Simulation summary

Task: estimate the PET-OMat, harmonic, on a structure that the potential relaxed and DFT didn't result for GdIn2O4 [Cm].
Answer: lowest Γ-point optical phonon frequency from a machine-learned potential (negative if imaginary) 27 cm-1, highest zone-centre mode wavenumber from an ML force field neglecting LO/TO splitting 597 cm-1, lowest phonon frequency at cell-doubling wavevectors from a machine-learning potential (negative if imaginary) 13 cm-1, imaginary soft-mode frequency from an ML potential (most negative value, 0 if none) 0 cm-1, upper limit of the phonon spectrum predicted by an ML potential 597 cm-1 and average vibrational frequency calculated with a machine-learned force field 272 cm-1

Task: estimate the r²SCAN result for ZnAuF3 [Pmn21, orthorhombic].
Answer: volume 13.4 Å^3/atom

Task: estimate the r2SCAN+rVV10 result for LaZnSiSb [P-3m1, trigonal].
Answer: enthalpy of formation -0.65 eV atom⁻¹

Task: estimate the r2SCAN+rVV10 result for In2SnO5 [P-1, triclinic] (spin-restricted).
Answer: enthalpy of formation -1.78 eV atom⁻¹

Task: estimate the r²SCAN result for Fe2AgGe [P-3] (remark: the magnetic order is undecided).
Answer: largest local moment 2.67 μ_B, μ0M 1.01 T, modulus of the electron spin polarization P(EF) 9 % and energy by which FM order is favored over the best competing order 2 meV per magnetic atom

Task: estimate the r²SCAN result for MnZrGeN3 [P-1, triclinic].
Answer: mass density 6.08 g/cc, E_hull (compound itself excluded from the hull) 98 meV per atom, atomization energy per atom 5.38 eV atom⁻¹ and DOS(EF) 0.19 per eV per atom

Task: estimate the r²SCAN result for Zr4Ti3TaMn12Ni4 [R3, rhombohedral] (remark: the magnetic order is undecided).
Answer: largest local moment 3.13 μ_B, μ0M 0.42 T and modulus of the electron spin polarization P(EF) 15 %

Task: estimate the r2SCAN+U+rVV10 result for NiMo2O7 [Pc].
Answer: mass density 5.33 g/cc and E_hull (compound itself excluded from the hull) 37 meV per atom

Q: What does r2SCAN+rVV10 give for the (20-1) surface plane of HgSnS [P21/m, monoclinic]?
A: The surface energy per unit area is 0.27 J m⁻².

Q: What does r²SCAN give for YMgFe2 [P4/nmm, tetragonal]?
A: The net magnetic moment μ is 0.00 μB per atom.

Q: What does r²SCAN give for Gd2Mg2O5 [R-3m, rhombohedral]?
A: The theoretical min. direct gap is 3.16 eV.

Task: estimate the GGA-PBEsol result for the (101) surface plane of Ti3Nb2Fe3Ru2Sb5 [Imm2, orthorhombic].
Answer: surface energy per unit area 1.75 J m⁻²